When CuNi3Se8 in C2/m, No. 12 is calculated with r²SCAN, the average volume of copper atoms by Bader partitioning is 11.6 Å3, the average volume of nickel atoms by Bader partitioning is 10.6 Å3 and the average volume of selenium atoms by Bader partitioning is 22.6 Å3.
We ran r²SCAN on Ni12Pt3Cu in P4/mmm, No. 123 and found that its magnetization M is 0.64 μ_B/atom.
We ran r²SCAN on Li3RaAs2 in C2/m and found that its enthalpy of formation is -0.94 eV per atom.
We ran HSE on CsMgPuF6 in Imma, No. 74 and found that its calculated electronic band gap is 3.98 eV.
We ran r²SCAN on WTeS in F-43m and found that its position of the reflectivity dip is 660 nm and its reflectance at the dip is 23 %.
When Ta4ZnC3 in P63/mmc is calculated with r²SCAN, the Ta-5d N(EF) per eV per Ta atom is 0.13, the Zn-3d N(EF) per eV per Zn atom is 0.005 and the C-2p N(EF) per eV per C atom is 0.015.
When C9H13EuN4O9 in P-1, No. 2 is calculated with HSE, the calculated minimum direct energy gap is 1.69 eV.
We ran r²SCAN on In6Ga3Sn in R32, No. 155 and found that its mean atomic volume is 24.9 Å³/atom.